## orthorhombic Sc6S2OSe6 in Imm2
r²SCAN results
remark: doubtful
mh* (harmonic average over directions): 3.911 mₑ

## tetragonal GdAgOSe in P4/nmm
TASK results
mh* (harmonic average over directions): 0.556 mₑ
largest on-site spin moment: 6.750 μ_B

## tetragonal K2SrCdSb2 in P-4m2, fixed Rb2SrCdSb2 cell
HSE results
remark: doubtful
mh* (harmonic average over directions): 0.350 mₑ

## C2H8Cl2N4S2Zn in P-1
r2SCAN+D3(BJ) results
remark: doubtful
mh* (harmonic average over directions): 4.482 mₑ